MS-PBEl run on rhombohedral Mg₂IrAl₃ (R3̄m, no. 166), neutral V_Ir defect, 24-atom simulation cell, with respect to the elemental phases (remark: doubtful: it includes the strain energy of another functional's geometry) finished: E_f = 2.31 eV
optPBE-vdW run on rhombohedral Hf₄TeS₃H₄Br₄ (R3m, no. 160) finished: E_f = -1.27 eV atom⁻¹
LDA run on tetragonal SrRuGa (P4/nmm, no. 129), (101) surface plane, slab thickness = 15.1 Å finished: calculated bandgap energy = 0.00 eV
r2SCAN run on tetragonal TaW₂Mo₃ (P4/mmm, no. 123), neutral V_W defect, periodic cell with 24 atoms finished: N(E) within ~0.4 eV of E_F = 0.641 states/eV per atom
r2SCAN run on tetragonal ordered Sr₀.₅Ca₀.₅O (P4/mmm, no. 123), N_O defect (next to 2 Ca and 4 Sr), 1 out of 16 finished: lattice parameter along the a axis = 3.538 Å, unit-cell edge length c = 5.011 Å, average bond length at the dopant site (6 nearest neighbors) = 2.533 Å, relative change in volume per atom = 0.633 %
PBEsol run on tetragonal Ti₄NiPt (P4/mmm, no. 123) finished: N(E) within ~0.4 eV of E_F = 0.822 states/eV per atom, Hill shear modulus = 69.45 GPa, Hill-averaged Young's modulus = 182.6 GPa, elastic tensor component C11 = 251.4 GPa, elastic tensor component C12 = 120.2 GPa, elastic tensor component C13 = 132.5 GPa
HSE06 run on trigonal ScGaAl₄N₆ (P3m1, no. 156), neutral V_Al defect (site 3 of 4), periodic cell with 36 atoms finished: calculated largest energy gap near the Fermi level = 1.463 eV, calculated HOMO-LUMO gap = 1.216 eV, total spin moment m_s of the cell = 3 μ_B, largest local magnetic moment (spin contribution) = 0.598 μ_B
PBEsol run on hexagonal ordered YTe₀.₅Se₀.₅ (P6₃/mmc, no. 194), S_Se defect, 1 out of 8 finished: N(E) within ~0.4 eV of E_F = 0.345 states/eV per atom
vdW-DF run on Cd4OF6 (P42/nmc), neutral Cd vacancy, 44-atom cell, from the pure elements (remark: doubtful: it includes the strain energy of another functional's geometry) finished: E_f = 7.03 eV
HSE06 run on rhombohedral Sr₂ScRuO₆ (R3̄, no. 148), neutral Oᵢ defect, periodic cell with 30 atoms (remark: not the ground state) finished: calculated largest energy gap near the Fermi level = 1.960 eV, calculated HOMO-LUMO gap = 1.960 eV, total spin moment m_s of the cell = 9 μ_B, largest local magnetic moment (spin contribution) = 1.826 μ_B
mBEEF run on cubic Mn₃Pt (Pm3̄m, no. 221), (111) surface plane, slab thickness = 8.3 Å finished: N(E) within ~0.2 eV of E_F = 0.983 states/eV per atom, near-E_F spin polarization = 13.15 %, largest local magnetic moment (spin contribution) = 3.438 μ_B
r²SCAN+rVV10 run on tetragonal Ta₂MoO₆ (P4₂/mnm, no. 136), (001) surface plane, slab thickness = 8.5 Å finished: surface energy γ = 2.61 J m-2
r²SCAN+D3(BJ) run on monoclinic ZrTeS₄ (C2/m, no. 12), isolated sheet, 2-layer slab finished: E_vac − E_CBM = 4.80 eV
BEEF-vdW run on tetragonal ScTaGa (P4/nmm, no. 129), (100) surface plane, slab thickness = 9.7 Å finished: N(E) within ~0.2 eV of E_F = 0.935 states/eV per atom
optPBE-vdW run on tetragonal LaNi₉In₂ (P4/mbm, no. 127), (100) surface plane, slab thickness = 12.3 Å finished: calculated bandgap energy = 0.00 eV
HSE06 run on orthorhombic SrH₂F₄ (Fddd, no. 70) finished: calculated bandgap energy = 9.66 eV
PET-OMat-S (machine-learned potential) run on orthorhombic lanthanum cobalt oxide (Pnma, no. 62), (001) surface plane, slab thickness = 10.8 Å finished: surface energy γ = 0.93 J m-2
vdW-DF3-opt1 run on orthorhombic Ti₅Mo₃ (Pmm2, no. 25) finished: N(E) within ~0.4 eV of E_F = 1.453 states/eV per atom
r2SCAN run on tetragonal Cs₂Sr₂AsSb (P4mm, no. 99), neutral Cs_Sr defect, periodic cell with 24 atoms finished: total spin moment m_s of the cell = 1 μ_B, largest local magnetic moment (spin contribution) = 0.241 μ_B
r2SCAN run on Ti6Ga2N (P4/mmm), Si substituting for Ga, 1 in 8 finished: ΔE_sub = -0.28 eV
HSE06 run on tetragonal Hf₂ZrNbN₄ (I4̄m2, no. 119), (100) surface plane, slab thickness = 11.2 Å finished: N(E) within ~0.2 eV of E_F = 0.288 states/eV per atom
PET-OMAD-S (machine-learned potential) run on tetragonal In₄SnTe₅ (I4/mmm, no. 139) (remark: without LO-TO splitting) finished: top zone-centre optical mode = 117 1/cm
r²SCAN+rVV10 run on rhombohedral Mn₂InTaO₆ (R3, no. 146), F_O defect (site 1 of 2), 1 out of 24 (remark: doubtful: it includes the strain energy of another functional's geometry) finished: ΔE_sub = 1.27 eV
r²SCAN+D3(BJ)-ATM+SOC run on 4Hb-TaSe2 (P63/mmc), Al substituting for Ta (site 1 of 2), 1 in 12 finished: N(E) within ~0.4 eV of E_F = 0.495 states/eV per atom
PBEsol run on Sc4AsSb2Bi (P2/m) finished: N(E) within ~0.4 eV of E_F = 0.223 states/eV per atom
SevenNet-0 (machine-learned potential) run on cubic K₂MnH₆ (Fm3̄m, no. 225) finished: compression modulus = 18 GPa
r²SCAN+D3(BJ) run on monoclinic ZrNbSn₂Te₄Se₄ (Pm, no. 6) finished: E_f = -0.61 eV atom⁻¹
PBEsol+DMFT run on hexagonal CoIn₆Bi₂ (P6̄2m, no. 189) finished: largest local d moment surviving at long times in the paramagnet = 0.299 μ_B, maximum short-time (τ = 0) d-shell moment = 1.440 μ_B, effective mass enhancement = 1.200
LDA run on hexagonal ScNi₆Si₆ (P6/mmm, no. 191) finished: N(E) within ~0.4 eV of E_F = 0.501 states/eV per atom
HSE06 run on La2Ir2Ni (Immm), (100) surface, 6.4 Å film finished: calculated bandgap energy = 0.00 eV
HSE06 run on MoCuAl2 (Cmmm), neutral Mo vacancy, 32-atom cell, from the pure elements (remark: doubtful: it includes the strain energy of another functional's geometry) finished: E_f = 1.33 eV
HSE06 run on orthorhombic lithium orthoniobate (Pmn2₁, no. 31), (110) surface plane, slab thickness = 8.5 Å finished: surface energy γ = 0.45 J m-2